First-principles data

- cubic MgAg7 intermetallic (Fm-3m, no. 225), (100) face: r2SCAN γ_surf 1.00 J/m^2
- trigonal Pt3Al5Ge (platinum aluminum germanide) (P3m1, no. 156): r²SCAN with the coupling to phonons electronic heat capacity coefficient γ_el (r2SCAN functional) 10.34 mJ/(mol K²)
- monoclinic Mo2Si2O7 (P2_1/c, no. 14): r²SCAN+U, quasi-harmonic to first order mean linear thermal expansivity α (r2SCAN+U, T = 300 K) 2.3 ×10⁻⁶ K⁻¹, average linear CTE (300–1000 K, r2SCAN+U) 3.5 ×10⁻⁶ K⁻¹, r2SCAN+U Grüneisen parameter γ at 300 K 0.48, r2SCAN+U thermal pressure coefficient at 300 K 1.12 MPa/K
- LaPdAs (P63/mmc): PBEsol shear elastic modulus 44 GPa, elastic modulus (E) 114 GPa